crystal	space group	case	theory	remark	result
InAl7N8	Cm	B on In's site, an ordered alloy, with the pure elements as reservoirs	HSE	not checked against measurements	defect formation energy at mid-gap -1.44 eV; stable charge state q at midgap E_F 0.00 e; charge-state +2 formation energy (E_F at the VB maximum) -1.50 eV; charge-state 0 formation energy (E_F at the VB maximum) -1.44 eV
B2 ruthenium aluminide	Pm-3m, cubic	Sb dopant on a Ru site (Sb_Ru)	r²SCAN	not checked against measurements	isotropic elastic dipole (positive for lattice expansion) 12.6 eV
Si(100)-(2×1):Cl with one Cl per dimer atom versus amorphous SiO2 with 4.1 OH nm⁻²	-	initial uptake of PH3 with no inhibitor, P_prec = 10 Pa	transition-state theory on rev-vdW-DF2//r2SCAN+rVV10 (no better than guessing on published processes)	this method missed its lab check on sticking probabilities; first steps on ideal surfaces, not a film's selectivity; one patch of a glass that a learned potential made; the limits are for a further step that takes 1 s or no time; the slab has a lower form; this approach missed its lab check on selectivity	lower bound on log10 of the ratio of the uptake rate on Cl-terminated Si to that on SiO2 at 400 °C 7.7; lower bound on log10 of the ratio of the uptake rate on Cl-terminated Si to that on SiO2 at 500 °C 6.7; lower bound on log10 of the ratio of the uptake rate on Cl-terminated Si to that on SiO2 at 600 °C 5.8; upper limit of the log10 uptake rate ratio, Cl-terminated Si vs. SiO2, at 400 °C 11.9; upper limit of the log10 uptake rate ratio, Cl-terminated Si vs. SiO2, at 500 °C 10.4; upper limit of the log10 uptake rate ratio, Cl-terminated Si vs. SiO2, at 600 °C 9.3
β-Si3N4	P63/m	C on Si's site next to a vacancy of Si, charge -4, C1 symmetry	PBEsol at r2SCAN's lattice	the structure may be metastable in r2SCAN; further local modes may be missing	d_min(C–N) at the defect 1.255 Å